DFT results

Compound	System	Theory	Remark	Result
the reaction P2* → 2 P* on Al-terminated Al3Ta(110)	-	harmonic transition-state theory on rev-vdW-DF2	this method missed its lab check on barriers; the barrier may be too low, as DFT didn't follow the whole path	log10(k$_{f}$/s⁻¹) at 200 °C 1.5; log10(k$_{f}$/s⁻¹) at 300 °C 3.5; log10(k$_{f}$/s⁻¹) at 400 °C 5.0; log10 of the site-normalized backward rate constant in s⁻¹ at unit coverages, 300 °C 5.4
the reaction CH2NH* → CH2N* + H* on Al/Ni-terminated NiAl(110)	-	harmonic transition-state theory on RPBE//rev-vdW-DF2	-	log10(k$_{f}$/s⁻¹) at 200 °C 3.7; log10(k$_{f}$/s⁻¹) at 300 °C 5.4; log10(k$_{f}$/s⁻¹) at 400 °C 6.7; log10 of the site-normalized backward rate constant in s⁻¹ at unit coverages, 300 °C 1.8; log10 of the reactive sticking probability at 300 °C -9.8
the reaction CO* → C* + O* on Al/Rh-terminated RhAl(110)	-	harmonic transition-state theory on RPBE//rev-vdW-DF2	-	log10(k$_{f}$/s⁻¹) at 200 °C -20.1; log10(k$_{f}$/s⁻¹) at 300 °C -14.5; log10(k$_{f}$/s⁻¹) at 400 °C -10.6; log10 of the site-normalized backward rate constant in s⁻¹ at unit coverages, 300 °C 3.6; log10 of the reactive sticking probability at 300 °C -17.4
the reaction IrCl(CO)3* + AlCl2* → Ir(CO)3* + AlCl3* on Al/Ir-terminated IrAl(110)	-	harmonic transition-state theory on optB88-vdW//rev-vdW-DF2	the same calculation in rev-vdW-DF2 missed its lab check on barriers; only an estimate, as no saddle converged	log10 of the forward reaction rate per site in s⁻¹ at unit coverages and 200 °C 13.0; log10 of the forward reaction rate per site in s⁻¹ at unit coverages and 300 °C 13.1; log10 of the forward reaction rate per site in s⁻¹ at unit coverages and 400 °C 13.1; log10 of the site-normalized backward rate constant in s⁻¹ at unit coverages, 300 °C 7.1
reaction CNH* → NH* + C* on Si-terminated TiSi(210) (axes b < c < a)	-	harmonic transition-state theory on rev-vdW-DF2	this method missed its lab check on barriers	log10(k$_{f}$/s⁻¹) at 200 °C 0.2; log10(k$_{f}$/s⁻¹) at 300 °C 2.5; log10(k$_{f}$/s⁻¹) at 400 °C 4.1
scission of surface-bound SiH$_{3}$N(CH$_{3}$)$_{2}$ into surface-bound N(CH$_{3}$)$_{2}$ and SiH$_{3}$ on the Co/Si termination of CoSi(100)	-	harmonic transition-state theory on r²SCAN+rVV10//rev-vdW-DF2	the same calculation in rev-vdW-DF2 missed its lab check on barriers; it probably has a faster way to split; the slab's lower magnetic state isn't used	log10(k$_{f}$/s⁻¹) at 200 °C 1.3; log10(k$_{f}$/s⁻¹) at 300 °C 3.3; log10(k$_{f}$/s⁻¹) at 400 °C 4.7; log10 of the site-normalized backward rate constant in s⁻¹ at unit coverages, 300 °C 2.6; log10 of the reactive sticking probability at 300 °C 0.0
reaction Ru(acac)2(CO)2* + H* → Ru(acac)(CO)2* + Hacac* on Ru(0001)	Hacac: acetylacetone (enol), acac: acetylacetonate	harmonic transition-state theory on rev-vdW-DF2	this method missed its lab check on barriers; a lower path, on which other bonds change too, may exist; only an estimate, as no saddle converged	log10 of the forward reaction rate per site in s⁻¹ at unit coverages and 200 °C 2.4; log10 of the forward reaction rate per site in s⁻¹ at unit coverages and 300 °C 4.5; log10 of the forward reaction rate per site in s⁻¹ at unit coverages and 400 °C 6.0; log10 of the site-normalized backward rate constant in s⁻¹ at unit coverages, 300 °C -3.7
the reaction TiCpCl2* → TiCl2* + (Cp)* on Al-terminated Al3Ti(110)	-	harmonic transition-state theory on RPBE//rev-vdW-DF2	DFT didn't follow the whole path; an earlier saddle may be higher	log10(k$_{f}$/s⁻¹) at 200 °C 0.8; log10(k$_{f}$/s⁻¹) at 300 °C 3.1; log10(k$_{f}$/s⁻¹) at 400 °C 4.7; log10 of the site-normalized backward rate constant in s⁻¹ at unit coverages, 300 °C 7.4
reaction Mo((CH3)3CN)2(N(CH3)2)2* + O* → Mo(CH3C(CH2)(CH3)N)((CH3)3CN)(N(CH3)2)2* + OH* on Mo(111)	-	harmonic transition-state theory on rev-vdW-DF2	this method missed its lab check on barriers	log10 of the forward reaction rate per site in s⁻¹ at unit coverages and 200 °C 5.5; log10 of the forward reaction rate per site in s⁻¹ at unit coverages and 300 °C 6.8; log10 of the forward reaction rate per site in s⁻¹ at unit coverages and 400 °C 7.7; log10 of the site-normalized backward rate constant in s⁻¹ at unit coverages, 300 °C 9.1
*IrF$_{2}$ → *IrF + *F over Ir(211)	-	harmonic transition-state theory on rev-vdW-DF2	this method missed its lab check on barriers; no saddle was found on the path	log10(k$_{f}$/s⁻¹) at 200 °C 12.8; log10(k$_{f}$/s⁻¹) at 300 °C 13.0; log10(k$_{f}$/s⁻¹) at 400 °C 13.1; log10 of the site-normalized backward rate constant in s⁻¹ at unit coverages, 300 °C 5.6
TiF$_{2}$* dissociation to TiF* and F* on C54-phase TiSi$_{2}$(131) with mixed Si/Ti termination (indexed with a < b < c)	-	harmonic transition-state theory on r²SCAN+rVV10//rev-vdW-DF2	the same calculation in rev-vdW-DF2 missed its lab check on barriers; the saddle has no imaginary mode on a rigid slab; the surface itself rearranges	log10(k$_{f}$/s⁻¹) at 200 °C 1.1; log10(k$_{f}$/s⁻¹) at 300 °C 3.2; log10(k$_{f}$/s⁻¹) at 400 °C 4.6; log10 of the site-normalized backward rate constant in s⁻¹ at unit coverages, 300 °C 11.1
CH$_{2}$CH* → C$_{2}$H$_{2}$* + H* on Al/Sc-terminated Al$_{3}$Sc(111)	-	harmonic transition-state theory on RPBE//rev-vdW-DF2	-	log10(k$_{f}$/s⁻¹) at 200 °C 9.1; log10(k$_{f}$/s⁻¹) at 300 °C 9.7; log10(k$_{f}$/s⁻¹) at 400 °C 10.2; log10 of the site-normalized backward rate constant in s⁻¹ at unit coverages, 300 °C 6.6